Computed values

| Crystal | Space group | Case | Method | Remark | Result |
|---|---|---|---|---|---|
| EuPt2Si2 | I4/mmm | (103) surface | r2SCAN | on (103), nearest to Si | energy of CH4's fragments side by side in r2SCAN 0.48 eV |
| Cs16Ag7In8RhCl48 | Fm-3m | - | HSEsol | - | formation energy -1.54 eV/atom |